First-principles data

rev-vdW-DF2 predicts that Al(C2H5)3 adsorbed on the Cp-precovered, Al/Ni-terminated NiAl(110) surface (1.8 Cp/nm²) (A = 1.64 nm²) (remark: this method missed its lab check on clean surfaces; the clean surface's cell may differ in width) has a ΔΔE_ads vs. clean surface (positive = weaker binding) of -0.01 eV.

optB88-vdW//rev-vdW-DF2 predicts that adsorbed Rh(CH2CHCH2)3 on Rh(111) with preadsorbed O at 10.2 atoms/nm² (A = 1.57 nm²) (remark: the same calculation in rev-vdW-DF2 missed its lab check on clean surfaces; it may split as it lands) has a ΔΔE_ads vs. clean surface (positive = weaker binding) of -0.13 eV.